{"formula": "GaN (gallium nitride)", "case": "vacancy on the N sublattice neighboring a Li substitutional on Ga (VN–LiGa), spin state with total moment 0 μB for defect charge +1 and 1 μB for defect charge 0", "xc": "HISS", "remark": "one charge is never the lowest (negative U)", "mass-weighted displacement ΔQ between the charge states (+1/0) [amu^½ Å]": 3.97, "largest displacement of an atom between the charge states (+1/0) [Å]": 0.26}
{"formula": "reaction Cu(dmap)2(g) + 2 Al(CH3CH(CH2)CH3)3(g) → CuAl2(s) + Hdmap(g) + CH3N(CH3)CH2C(CH3)O(g) + 6 CH3C(CH2)CH3(g) + 3 H2(g)", "case": "Hdmap: 1-dimethylamino-2-propanol, dmap: 1-dimethylamino-2-propoxide", "xc": "optB88-vdW//rev-vdW-DF2", "remark": "this method missed its lab check, putting depositions too far uphill", "electronic reaction energy [eV]": 3.48, "reaction free energy with each gas at 1 bar (200 °C) [eV]": -3.40, "reaction free energy with each gas at 1 bar (300 °C) [eV]": -4.64, "reaction free energy with each gas at 1 bar (400 °C) [eV]": -5.88}
{"formula": "the aqueous cleavage of the Si-O bond of Si(OSi(OH)3)2F-OSi(OH)3 (a cluster model of SiO2) by F⁻", "case": "3 further explicit waters, etchant at 1 mol/L, associative path", "xc": "ωB97M-V/C-PCM//B3LYP-D4", "remark": "this method missed its lab check; the change with temperature is unreliable", "log10 of the Eyring rate per bond in s⁻¹ (80 °C, 1 mol/L of etchant)": 2.1}
{"formula": "single adsorbed Mo atom on Mo(110) surface-alloyed with Ga to 25% of the top layer", "xc": "transition-state theory on RPBE with r2SCAN+rVV10's prefactor", "remark": "not checked against measurements; the added element's arrangement is assumed", "rate per path of hopping in the easiest direction (25 °C) [s⁻¹]": 2e-09, "rate per path of hopping in the easiest direction (100 °C) [s⁻¹]": 3.5e-05, "rate per path of hopping in the easiest direction (250 °C) [s⁻¹]": 2.5, "rate per path of hopping in the easiest direction (400 °C) [s⁻¹]": 1200}
{"formula": "aqueous cleavage of the Si-O bond of Si(OH)3-OAl(OH)3⁻ (a cluster model of a silicate of Al) by water", "case": "model with 3 extra explicit waters, reacting associatively in pure water", "xc": "r2SCAN-D4/SMD//B3LYP-D4", "remark": "this method missed its lab check; the metal has fewer neighbors than in many solids, so may react far more easily than its film; the metal may hold too few waters; forms with a further bridge, which can be much lower, were left out", "Gibbs energy barrier at 25 °C (largest rise from the reactants or any minimum reached first) [kJ/mol]": 103.9, "log10 of the Eyring rate per bond in s⁻¹ (25 °C, in pure water)": -5.4}
{"formula": "Ir(111) (clean surface)", "case": "S atom (bonded to H and C, and to Ir of the surface) of intact adsorbed MeSH, surface concentration Γ = 0.98 nm⁻²", "xc": "r2SCAN+rVV10", "bond length S-H [Å]": 1.35, "bond length S-C [Å]": 1.81, "bond length S-Ir (to the surface) [Å]": 2.31, "height above the adsorbate-free surface's top heavy atom [Å]": 2.4}
{"formula": "a-Ta₂O₅ slab with 4.7 surface OH per nm²", "case": "reaction O-H* + MoCl5 → O-MoCl4* + HCl at a full inhibitor layer of acetylacetone (enol) (bound by Hacac + OH* → C5H7O2* + H2O; 3.1 per nm²), less one molecule per cell,, A = 1.27 nm², P = 10 Pa", "xc": "transition-state theory on optB88-vdW//r2SCAN+rVV10", "remark": "not checked against measurements; one patch of a glass that a learned potential made; the slab has a lower form; with estimated vibrations", "Arrhenius activation energy of the reaction from the adsorbed state (400 °C) [eV]": 0.65, "log10 of the rate constant of the reaction from the adsorbed state in s⁻¹ (400 °C)": 8.3, "log10 of the reverse rate constant in s⁻¹ (400 °C)": 6.5, "log10 of the rate constant of desorption of the gaseous product in s⁻¹ (400 °C)": 12.9, "log10 of the reaction probability per collision (400 °C)": 0.0}
{"formula": "bare Cu(111) slab", "case": "inhibitor layer of methanethiol (bound by MeSH → CH3S* + ½ H2), 0.7 molecules per nm² in a 1.48 nm² surface cell", "xc": "r2SCAN+rVV10", "fraction of the surface covered by the molecules' van der Waals spheres": 0.12, "diameter of the widest opening [Å]": 10.4, "mean height of the molecules' top atoms above the surface [Å]": 3.9}
{"formula": "dissociation of adsorbed BF₂ into adsorbed BF and F on Rh(211)", "xc": "RPBE//rev-vdW-DF2", "remark": "not checked against measurements", "reaction energy (each species adsorbed separately) [eV]": -0.08}
{"formula": "the gas-phase dissociative electron attachment e⁻ + AlH(SH) → AlH⁻ + SH", "xc": "ωB97M-V//ωB97X-D3(BJ)", "remark": "not checked against measurements", "thermochemical threshold energy at 0 K [eV]": 2.43}
{"formula": "the reaction SiH3* → SiH2* + H* on Si-terminated Mo5Si3(110)", "xc": "rev-vdW-DF2", "remark": "this method missed its lab check", "activation barrier from the adsorbed reactant [eV]": 0.61}
{"formula": "interstitial S at the asymmetric 70° grain boundary (10 -6 -4 1)/(8 -6 -2 -9) in hcp Ru", "case": "site ranked 11 of 76 from the most stable by a learned potential, 0.99 solute atoms per nm²", "xc": "LAK + Landauer transport", "remark": "the same calculation in r2SCAN missed its lab check on pure metals' clean boundaries", "specific resistance added to the clean boundary's [fΩ m²]": 0.066, "specific resistance [fΩ m²]": 0.831, "mean electron reflection probability (incident from the (10 -6 -4 1) grain) [%]": 54.0, "mean electron reflection probability (incident from the (8 -6 -2 -9) grain) [%]": 59.5, "Landauer conductance per area [×10¹⁵ S/m²]": 0.6830}
{"formula": "AlAs (aluminum arsenide)", "case": "Si substitutional on As (SiAs), q = -1, defect density 1×10²⁰ cm⁻³, RTA at 300 K, without phonon-carrier scattering", "xc": "HSE06 (partly with r2SCAN force constants) + T-matrix and Boltzmann transport", "remark": "the same calculation in r2SCAN missed its lab check on dopants that give free carriers; the defect's scattering is probably a little low", "phonon frequency (below which 50% of the heat is carried) [THz]": 2.1, "phonon mean free path (below which 50% of the heat is carried) [nm]": 300}
{"formula": "gas-phase reaction Hf(NEtMe)4 → Hf(NEtMe)3 + NEtMe", "xc": "a collision-limit estimate on r2SCAN-D4//PBE0-D3(BJ)", "remark": "not checked against measurements", "log10 of an upper bound on the high-pressure rate constant in s⁻¹ (200 °C)": -19.5, "log10 of an upper bound on the high-pressure rate constant in s⁻¹ (300 °C)": -12.5, "log10 of an upper bound on the high-pressure rate constant in s⁻¹ (400 °C)": -7.6}
{"formula": "2H-molybdenum disulfide", "sg": "P6₃/mmc, hexagonal", "case": "Pt substitutional on Mo (PtMo)", "xc": "HSE", "zero phonon line (electron capture at charge 0) [eV]": 0.81, "relaxation energy (electron capture at charge 0) [eV]": 0.15, "mean phonon energy (electron capture at charge 0) [meV]": 25, "lower bound on the Huang Rhys factor (electron capture at charge 0)": 6.2, "classical barrier to nonradiative capture (electron capture at charge 0) [eV]": 0.70, "emission peak if radiative (electron capture at charge 0) [eV]": 0.65}
{"formula": "monoclinic hafnium oxide", "case": "Cr substitutional on Hf (CrHf), charge -2, spin 2, about C1 symmetry, nucleus: O with 3 Hf at 2.05 to 2.17 Å, 2.76 Å from the atom with the most spin", "xc": "HSE", "net p spin on the atom (in its PAW sphere) [electrons]": 0.011}